Simulation summary

ordered Ba0.5Sr0.5RuO3 [Imm2, orthorhombic] | SCAN (remark: doubtful: it includes the strain energy of another functional's geometry) | energy of formation -2.0 eV/atom
NbTaW3 [I4mm, tetragonal] | MACE-MPA-0 (machine-learned potential) | bulk modulus 307 GPa